Computed values

r²SCAN+rVV10 gives a freestanding Al2O3 thin film with (001) surfaces and 6 cation layers derived from the bulk θ structure (C2/m) (hkl relative to a 11.8 Å × 2.9 Å × 5.6 Å cell, unpassivated) (remark: not checked against measurements) an ECN of cation layer 2 from each surface, averaged over the two sides of 4.9.